Simulation summary

1. Σ33 (225)[1-10] symmetric tilt grain boundary in fcc Al: r²SCAN (remark: a lower structure may exist; may depend on the cell's size) d_min(Al-Al) 2.65 Å
2. Σ15 (5-12)[11-2] symmetric tilt grain boundary in L12 Al3Sc: r²SCAN d_min(Al-Al) 2.44 Å, d_min(Al-Sc) 2.73 Å, d_min(Sc-Sc) 2.93 Å
3. Σ3 (55-1)/(117)[1-10] asymmetric tilt grain boundary in CsCl-type RuAl: r²SCAN d_min(Al-Al) 2.49 Å, d_min(Al-Ru) 2.42 Å, d_min(Ru-Ru) 2.32 Å